Simulation summary

## Sc3SbP in Pmmn
r2SCAN results
phosphorus 3p occupation number per atom: 4.1
P 3p-band center vs. E<sub>F</sub> (occupied states): -3.66 eV

## K4U3O8(AsO4)2 in P21/c
r2SCAN results
arsenic 4s occupation number per atom: 0.5
occupied As 4s band centre relative to the VBM: -8.07 eV
arsenic 4p occupation number per atom: 1.2
occupied As 4p band centre relative to the VBM: -4.51 eV
oxygen 2p occupation number per atom: 4.7
occupied O 2p band centre relative to the VBM: -2.21 eV

## GdMoB4 in Pbam
r2SCAN results
boron 2p occupation number per atom: 2.4
occupied B 2p band centre relative to the VBM: -4.25 eV

## La<sub>3</sub>Ge<sub>3</sub>Br<sub>2</sub> in C2/m
r2SCAN+rVV10 results
lanthanum 5d occupation number per atom: 2.0
La 5d-band center vs. E<sub>F</sub> (occupied states): -3.00 eV
lanthanum 4f occupation number per atom: 0.2
La 4f-band center vs. E<sub>F</sub> (occupied states): -2.36 eV
germanium 4s occupation number per atom: 1.3
Ge 4s-band center vs. E<sub>F</sub> (occupied states): -8.58 eV

## Sr-Mg-Ga compound SrMgGa<sub>3</sub> in I-4m2
r2SCAN results
gallium 4s occupation number per atom: 1.2
Ga 4s-band center vs. E<sub>F</sub> (occupied states): -6.61 eV
gallium 4p occupation number per atom: 2.7
Ga 4p-band center vs. E<sub>F</sub> (occupied states): -2.69 eV

## Tl<sub>2</sub>ZrSi<sub>3</sub>O<sub>9</sub> in P6<sub>3</sub>/m
r2SCAN results
thallium 6s occupation number per atom: 1.9
occupied Tl 6s band centre relative to the VBM: -2.64 eV
thallium 6p occupation number per atom: 0.5
occupied Tl 6p band centre relative to the VBM: -2.79 eV
zirconium 4d occupation number per atom: 1.7
occupied Zr 4d band centre relative to the VBM: -3.49 eV

## trizinc diarsenate (Zn<sub>3</sub>(AsO<sub>4</sub>)<sub>2</sub>) in P2<sub>1</sub>/c
r2SCAN results
oxygen 2p occupation number per atom: 5.1
occupied O 2p band centre relative to the VBM: -2.78 eV

## Zr2Be17 in R-3m
r2SCAN results
zirconium 4d occupation number per atom: 2.9
Zr 4d-band center vs. E<sub>F</sub> (occupied states): -2.24 eV

## zinc monoxide (ZnO) in R3m
r2SCAN results
zinc 3d occupation number per atom: 9.9
occupied Zn 3d band centre relative to the VBM: -4.63 eV
oxygen 2p occupation number per atom: 5.4
occupied O 2p band centre relative to the VBM: -3.14 eV

## calcium bismuth niobium oxide Ca<sub>2</sub>BiNbO<sub>6</sub> in Cmc2<sub>1</sub>
r2SCAN results
oxygen 2p occupation number per atom: 5.0
occupied O 2p band centre relative to the VBM: -2.36 eV

## potassium cerium vanadium oxide KCeVO<sub>5</sub> in C2/c
r2SCAN results
potassium 3p occupation number per atom: 6.0
occupied K 3p band centre relative to the VBM: -11.19 eV
cerium 5d occupation number per atom: 1.4
occupied Ce 5d band centre relative to the VBM: -2.60 eV
cerium 4f occupation number per atom: 0.9
occupied Ce 4f band centre relative to the VBM: -1.13 eV

## zirconium titanium nickel phosphide Zr<sub>2</sub>TiNi<sub>4</sub>P<sub>4</sub> in Pm
r2SCAN results
zirconium 4d occupation number per atom: 3.2
Zr 4d-band center vs. E<sub>F</sub> (occupied states): -3.32 eV
titanium 3d occupation number per atom: 3.0
Ti 3d-band center vs. E<sub>F</sub> (occupied states): -2.51 eV
nickel 3d occupation number per atom: 8.9
Ni 3d-band center vs. E<sub>F</sub> (occupied states): -2.55 eV

## Sc2AsTe in R3m
r2SCAN results
tellurium 5s occupation number per atom: 1.7
Te 5s-band center vs. E<sub>F</sub> (occupied states): -12.08 eV
tellurium 5p occupation number per atom: 4.7
Te 5p-band center vs. E<sub>F</sub> (occupied states): -3.70 eV

## Fe<sub>2</sub>Ti<sub>3</sub>Nb(PO<sub>4</sub>)<sub>6</sub> in P1
r2SCAN+U results
iron 3d occupation number per atom: 6.2
occupied Fe 3d band centre relative to the VBM: -4.49 eV
titanium 3d occupation number per atom: 2.0
occupied Ti 3d band centre relative to the VBM: -4.72 eV
niobium 4d occupation number per atom: 2.8
occupied Nb 4d band centre relative to the VBM: -5.76 eV

## Cs2NaYSb2 in Ibam
r2SCAN+rVV10 results
cesium 5p occupation number per atom: 6.0
occupied Cs 5p band centre relative to the VBM: -9.46 eV
yttrium 4d occupation number per atom: 1.9
antimony 5s occupation number per atom: 1.7
occupied Sb 5s band centre relative to the VBM: -7.83 eV
antimony 5p occupation number per atom: 4.4

## sodium copper manganese bromide Na<sub>2</sub>CuMnBr<sub>6</sub> in P1
r2SCAN+U+rVV10 results
copper 3d occupation number per atom: 9.5
occupied Cu 3d band centre relative to the VBM: -2.15 eV
manganese 3d occupation number per atom: 5.2
occupied Mn 3d band centre relative to the VBM: -3.20 eV
bromine 4p occupation number per atom: 5.6
occupied Br 4p band centre relative to the VBM: -2.00 eV